Computed values

According to r²SCAN, substitutional Mn (on Ti) at the (113) twin interface in Strukturbericht C54 TiSi<sub>2</sub> (2.79 solute atoms per nm², with a the shortest axis and c the longest) (remark: the functionals differ on the solute's moment) has a magnetic moment of the Mn solute of 1.71 μB.